First-principles data

## Al₇BN₈ (space group Cm, monoclinic), As_{B} center, ordered alloy
HSE06 results
remark: the host's gap may be too narrow
trap level Et − Ev (2+/0): 2.61 eV
trap depth Ec − Et (2+/0): 2.45 eV
trap level Et − Ev (0/2−): 3.85 eV
trap depth Ec − Et (0/2−): 1.20 eV

## reaction in which HCl cleaves the Zr–N bond of Zr(OH)₃-NHZr(OH)₃, a model fragment of an oxidised zirconium nitride surface, in an aqueous medium, with 3 extra waters treated explicitly, 1 mol L⁻¹ preassembled etchant, metal first coordinates the incoming group
PBE0-D3(BJ)/SMD//B3LYP-D4 results
remark: this method missed its lab check; includes the metal's uptake of water; the metal may hold too few waters; forms with a further bridge, which can be much lower, were left out
G(reactant complex) − G(separated reactants) at 25 °C: -151.1 kJ mol⁻¹
ΔG of TS1 for Zr-Cl bond formation at 25 °C with respect to the separate reactants: -123.0 kJ mol⁻¹
ΔG(INT) relative to isolated reactants (bond unbroken, new metal-bound group other than H₂O, T = 25 °C): -155.4 kJ mol⁻¹
relative free energy of the product complex (PC) at 25 °C, with the sum of the isolated reactants set to zero: -206.9 kJ mol⁻¹

## non-crystalline In-Zn oxide of metal composition In:Zn = 1:3, In atom (bonded to 5 O; 3.83 Å from the defect) at interstitial H (charge -1; as H on metal; nearest metals Zn at 1.8 Å, Zn at 1.9 Å, In at 2.1 Å, Zn at 2.9 Å and Zn at 3.0 Å)
r2SCAN results
remark: not checked against measurements; a learned potential made the glass; usually not the lowest form at this charge; without the cell's charged background, about 0.2 eV higher per unit of positive charge; with the core hole its sign may differ
initial-state indium 1s core-electron binding energy minus its mean value in the film without defects: -0.21 eV
initial-state In 1s core-level binding energy shift relative to the same atom in the defect-free structure: -0.07 eV

## lone molybdenum adatom at a close-packed step on Mo(110) whose edge has silver in every second site
r2SCAN+rVV10 results
remark: this method missed its lab check on barriers; the adatom is metastable, as it's lower once it enters or rearranges the surface; the slab's magnetism may be an artefact; the added element's arrangement is assumed
terrace hopping barrier, upper terrace: 0.666 eV
Ea for hopping along the step foot: 0.825 eV
interlayer hopping barrier Ea, upper step edge → lower terrace: 1.964 eV
additional step-edge barrier for hopping down, taken as descent saddle energy minus terrace saddle energy: 1.835 eV
exchange barrier for interlayer transport down the step, measured from the upper-edge site: 0.421 eV
Ehrlich–Schwoebel barrier for exchange (step-descent saddle energy minus terrace saddle energy): 0.292 eV

## bilayer MoSe₂ (bottom)/WSSe (top, Se-W-S going up) with stacking sequence AbA CaC, stacking listed bottom to top, anions in uppercase, layers strained to a common in-plane lattice constant
HSE06 on r2SCAN+rVV10 geometries results
remark: not checked against measurements
calculated band gap Eg: 1.75 eV

## wurtzite ZnO with S on 2.08% of the anion sites, stress-free, Zn48O47S cell
r2SCAN+rVV10 results
remark: not checked against measurements
cell length a: 3.236 Å
cell length c: 5.217 Å

## AlN(0001), with NH2 on three in four of the top Al atoms and NH3 on the rest, reaction N-H* + Ru(EtCp)(NC4H4) → N-Ru(NC4H4)* + EtCpH (Ru(EtCp)(NC4H4) = (ethylcyclopentadienyl)(pyrrolyl)ruthenium), 1.00 nm² cell
rev-vdW-DF2//r2SCAN+rVV10 results
remark: not checked against measurements; a structure isn't fully relaxed; the polar slab has an unscreened field
reaction energy from the separated reactants to the separated products: 2.48 eV
reaction energy for desorption of the gaseous product: 2.54 eV

## oxygen interstitial defect in amorphous In-Ga-Zn oxide of metal composition In:Ga:Zn = 2:1:3, at a site where it rests at charge 0 as a peroxide ion, with O bonded to Zn at 1.95 Å, Zn at 1.97 Å, Zn at 2.43 Å, and O bonded to Zn at 1.95 Å, In at 2.22 Å
HSE06 (relaxed in HSE06) results
remark: a learned potential made the glass; not checked against measurements, and a related check on crystals missed; one site in one model; a lower form of another sort isn't counted
trap depth Ec − Et (0/−): 0.03 eV
trap depth Ec − Et (−/2−): 1.45 eV
trap level Et − Ev (0/−): 2.26 eV
trap level Et − Ev (−/2−): 0.83 eV

## ScAl7N8 (space group Cm), interstitial As, an ordered alloy
HSE06 results
remark: the guest may have taken a host atom's site
shortest As–Al bond length, q = -3: 2.26 Å

## Ni(cyclo-C(CHCH₃)CHCHCHCH)* → Ni* + cyclo-C(CHCH₃)CHCHCHCH* on Ni(111)
rev-vdW-DF2 results
remark: this method puts whole depositions too far uphill
reaction energy for separately adsorbed reactants and products: 0.03 eV

## rhodium aluminide (space group Pm3̄m, cubic), Oᵢ center, H₂O and H₂ partial pressures of 1 bar each, compound formation neglected
RPBE on rescaled r2SCAN geometries results
remark: not checked against measurements
log10 of the equilibrium concentration of dissolved O in atoms per host atom at 100 °C: -38.5
log10 of the equilibrium concentration of dissolved O in atoms per host atom at 400 °C: -22.1
log10 of the equilibrium concentration of dissolved O in atoms per host atom at 800 °C: -14.3

## Ir(CH₂CHCH₂)* ⟶ Ir* + CH₂CHCH₂* dissociation on the mixed Al/Ir-terminated (110) facet of IrAl
harmonic transition-state theory on rev-vdW-DF2 results
remark: this method missed its lab check on barriers; DFT didn't follow the whole path
lg(k_fwd/s⁻¹) at 200 °C: -2.5
lg(k_fwd/s⁻¹) at 300 °C: 0.1
lg(k_fwd/s⁻¹) at 400 °C: 2.0
log10 of the reverse rate constant in s⁻¹ at 300 °C, per site at unit coverages: 5.3